Calculated properties

Within PBEsol ΔSCF on r2SCAN geometries, Ag on Cd's site next to interstitial H in zinc-blende CdTe [F-43m] (charge 0, atom: Te with 1 H at 1.70 Å and 3 Cd at 2.92 Å, 1.7 Å from the defect) (remark: such values missed their lab check, which had only other elements) is found to have a ΔE_B(Te 3d) relative to the perfect crystal of 0.68 eV.